Simulation summary

The band of the O-H stretch of OH bonded to Si (2 modes per cell) at the reacting site before the step O-H* + SiMe3(NEt2) → O-SiMe2(NEt2)* + CH4 on SiO2 (amorphous, surface OH: 4.1 nm⁻²) (cell covering 1.5 square nanometres) was studied in PBEsol (remark: such values missed their lab check in r2SCAN+rVV10; one small patch, and a learned potential made the glass), where its intensity-weighted mean harmonic frequency equals 3743 cm^-1.